DFT results

When P substituting for S (5-fold site) in RbUCuS3 (space group Cmcm) (1 in 18) is calculated with DFT-PBEsol, the substitution energy is 1.55 eV.
We ran SCAN+rVV10 on a Ni atom occupying a Zn lattice site (Ni_Zn) in cubic RhZnSn (space group F4̄3m) (sublattice concentration 1/8) (remark: doubtful: it includes the strain energy of another functional's geometry) and found that its substitution energy is 0.84 eV.
We ran DFT-PBEsol on a C atom occupying an O lattice site (C_O) (3-fold site) in orthorhombic SrSnO₃ (space group Imma) (sublattice concentration 1/18) and found that its substitution energy is 7.89 eV.
When Ba substituting for Sr in LiSr3IrO6 (space group R-3c) (1 in 12) is calculated with DFT-PBEsol, the substitution energy is 0.43 eV.
When Ni substituting for Pt (next to 8 Al and 2 Cu) in RhPt2CuAl8 (space group P422) (1 in 4) is calculated with BEEF-vdW (remark: doubtful: it includes the strain energy of another functional's geometry), the substitution energy is 0.89 eV.
When Sb substituting for Fe in L12 Fe3Pt (space group Pm-3m) (1 in 24) is calculated with vdW-DF2 (remark: doubtful: it includes the strain energy of another functional's geometry), the substitution energy is 0.84 eV.
We ran DFT (LDA) on a vanadium atom occupying a Mn lattice site in orthorhombic MnFeCo₃Ni₃ (space group Pmmm) (sublattice concentration 1/4) (remark: doubtful: it includes the strain energy of another functional's geometry) and found that its substitution energy is -1.66 eV.
We ran r²SCAN+D3(BJ)-ATM on a Si atom occupying a N lattice site (Si_N) (next to 1 Al and 3 Ga) in orthorhombic Ga₃AlN₄ (space group Pmm2) (sublattice concentration 1/16) and found that its substitution energy is 6.44 eV.
When O substituting for N in Hf4InGaN2 (space group P-6m2) (1 in 8) is calculated with DFT-PBEsol (remark: doubtful), the substitution energy is -0.61 eV.
We ran DFT-PBEsol on an Ag atom occupying a Pb lattice site (Ag_Pb) in hexagonal Ca₅Pb₃ (space group P6₃/mcm) (sublattice concentration 1/12) (remark: doubtful) and found that its substitution energy is 0.75 eV.
When Zn substituting for Pt in FePtCu2 (space group I-4m2) (1 in 8) is calculated with DFT (r2SCAN), the substitution energy is 1.05 eV.
We ran DFT-PBEsol on Ga substituting for Sn in SnGeSi4 (space group P-3m1) (1 in 6) and found that its substitution energy is -0.50 eV.
We ran r²SCAN+D3(BJ)-ATM on a Sn atom occupying a Tl lattice site (Sn_Tl) in rhombohedral Li₂AgTlCl₆ (space group R3) (sublattice concentration 1/4) and found that its substitution energy is -0.57 eV.
When a Mg atom occupying a vanadium lattice site (Mg_V) (site 1 of 3) in monoclinic V₅S₈ (space group C2/m) (sublattice concentration 1/10) is calculated with DFT (r2SCAN) (remark: doubtful), the substitution energy is 0.00 eV.
When a Hf atom occupying a Pt lattice site (Hf_Pt) in tetragonal Pt₂Si (sublattice concentration 1/16) is calculated with hybrid DFT (HSE06) (remark: doubtful), the substitution energy is 1.21 eV.
When a Sb atom occupying a Se lattice site (Sb_Se) in rhombohedral Pb₈SSe₃Te₄ (space group R3̄m) (sublattice concentration 1/6) is calculated with DFT (LDA) (remark: doubtful: it includes the strain energy of another functional's geometry), the substitution energy is 1.57 eV.
We ran DFT-PBEsol on Nb substituting for Mo in A15 Mo3Pt (space group Pm-3n) (1 in 24) and found that its substitution energy is -0.47 eV.
We ran DFT (r2SCAN) on a Nb atom occupying a Sc lattice site (Nb_Sc) in rock-salt ScS (space group Fm3̄m) (sublattice concentration 1/16) (remark: doubtful) and found that its substitution energy is 2.88 eV.
When Mo substituting for Au in L10 AuCu (space group P4/mmm) (1 in 16) is calculated with r²SCAN+rVV10, the substitution energy is 1.70 eV.
When a La atom occupying a Ba lattice site (La_Ba) (7-fold site) in monoclinic Ba₂SnBi₂ (space group Cc) (sublattice concentration 1/12) is calculated with r²SCAN+SOC (remark: doubtful: it includes the strain energy of another functional's geometry), the substitution energy is 0.52 eV.
We ran MACE-MPA-0+D3(BJ) (machine-learned potential) on a Pb atom occupying an Al lattice site (Pb_Al) in tetragonal BeGaAlSe₄ (space group I4̄) (sublattice concentration 1/8) and found that its substitution energy is 2.05 eV.
We ran PET-OMat-S (machine-learned potential) on Hf substituting for Ta in NaBa3TaO6 (space group R-3c) (1 in 4) and found that its substitution energy is 0.32 eV.
We ran optB88-vdW on Fe substituting for Co (next to 2 Ag, 8 Co and 2 Cu) in Co6AgCu (space group C2/m) (1 in 24) (remark: doubtful: it includes the strain energy of another functional's geometry) and found that its substitution energy is -0.14 eV.
We ran DFT-PBEsol on Al substituting for Ge in BaRh3Ge2 (space group P6/mmm) (1 in 12) and found that its substitution energy is 0.05 eV.